crystal, space group, theory, remark, ΔHf [eV/atom], measured
intermetallic MnFeNi6, "P4/mmm, tetragonal", revTPSS, doubtful: it includes the strain energy of another functional's geometry, -0.12, -
Sn3C3Si2, "P3m1, trigonal", PBE, -, 0.30, -
NbMoSe3Te, "P3m1, trigonal", MACE-MPA-0 (machine-learned potential), doubtful: it includes the strain energy of another functional's geometry, -0.62, -
Zr4C3N, "R-3m, rhombohedral", SCAN, doubtful: it includes the strain energy of another functional's geometry, -1.32, -
intermetallic Fe2CoNi, "P3m1, trigonal", MACE-MPA-0 (machine-learned potential), -, 0.05, -
SnSi2CGe2, "P3m1, trigonal", PBEsol, doubtful: it includes the strain energy of another functional's geometry, 0.54, -
intermetallic BaAg3Ga4, "P4/mmm, tetragonal", PET-OMat-S (machine-learned potential), -, -0.19, -
hafnium oxide, "Pca21, orthorhombic", MACE-MPA-0 (machine-learned potential), -, -3.71, "HfO2 (phase not stated): formation enthalpy = -1145 kJ/mol, or -3.956 eV/atom (298 K)"